According to DFT (r2SCAN), Sr2Ag5Zn5 in Pmmm has a density of 7.24 g/cc, an energy above the convex hull of competing phases of 17 meV per atom, an atomisation energy per atom of 2.32 eV per atom and a density of states at the Fermi level of 0.39 per eV per atom.
According to hybrid DFT (HSE06), BeCN₂ in Pnma has a calculated Eg^dir of 3.33 eV.
At the DD-RSH-CAM, as a correction to r²SCAN level, the (101̄1) Li₆O₂Te surface in P3̄1m shows a DD-RSH-CAM ionization energy (IE) of the lowest-energy facet of 5.58 eV and an E_vac − E_CBM (DD-RSH-CAM) of 0.83 eV.
According to an optimally tuned hybrid (PBE-based), Li2SiTeSe2 in Cmc21 has a tuned fraction of short-range exact exchange of 35.3 % and a spread of the WF selected for tuning of 2.55 Å².
At the DFT (r2SCAN) level, MnRh₂ZnSb (manganese rhodium zinc antimonide) in P3m1 shows a V/N of 16.6 Å^3/atom.
According to DFT (r2SCAN), the (101̄0) surface of In₂GaN₃ (indium gallium nitride) in P6₁ has a surface energy per unit area of 1.61 J m-2.
According to DFT (r2SCAN), YZr2N in P-3m1 has a shear modulus μ of 44 GPa and a Young's modulus of 115 GPa.
According to r²SCAN+rVV10, IrSb2 in Pa-3 has a V/N of 22.1 Å^3/atom.
At the DFT (r2SCAN) level, intermetallic Ti₃Ag₂Al₄ in I4/mmm shows a formation enthalpy of -0.32 eV per atom.
At the the study of adsorption in HSE06 (starting from r²SCAN's structures) level, the (211) intermetallic RuIr₂Sn₇ surface in I4/mmm shows an adsorption energy E_ads of C at the HSE06 level of 3.65 eV, a HSE06 adsorption energy of CH₃ of 0.62 eV and a ΔE_ads(C) − ΔE_ads(CH₃) (HSE06) of 3.03 eV.
According to r²SCAN+rVV10, (CPSF₆)(C₂PF₆)(C₂SF₆)₁₄ in P1 has a total magnetic moment per atom of 0.00 μ_B/atom.
According to DFT (r2SCAN), HfCo₂Si₂ (hafnium cobalt silicide) in P4/nmm has a formation enthalpy of -0.64 eV per atom.